Simulation summary

| Formula | Symmetry | Case | Theory | 3D migration barrier [eV] |
|---|---|---|---|---|
| scheelite-type CaMoO4 | - | diffusion of interstitial Ca, ion charge: 2, path: the easiest that leads in all three directions | r²SCAN on a learned potential's paths | 1.96 |
| Na2SeO3 | P21/c | Na migration by the vacancy mechanism, charge: 1, path: the easiest that leads in all three directions | r²SCAN on a learned potential's paths | 0.57 |
| sarcopside-type Ni3(PO4)2 | P21/c | Ni migration by the vacancy mechanism, charge: 2, path: the easiest that leads in all three directions | r²SCAN+U on a learned potential's paths | 1.83 |
| InAlP2 | P-4m2 | Al migration by the interstitial mechanism, charge: 3, path: the easiest that leads in all three directions | r²SCAN on a learned potential's paths | 1.82 |
| Ni7Pd5 | C2/m | Ni migration by the vacancy mechanism, path: the easiest that leads in all three directions | r²SCAN on a learned potential's paths | 1.68 |
| hexagonal Mn3Ge | - | Mn vacancy hopping, path: the easiest that leads in all three directions | r²SCAN on a learned potential's paths | 1.10 |
| LaMg2Ni9 | #166 | Ni vacancy hopping, path: the easiest that leads in all three directions | r²SCAN on a learned potential's paths | 1.95 |
| CdCl2-type NiCl2 | - | Ni vacancy hopping, ion charge: 2, path: the easiest that leads in all three directions | r²SCAN+U+rVV10 on a learned potential's paths | 1.68 |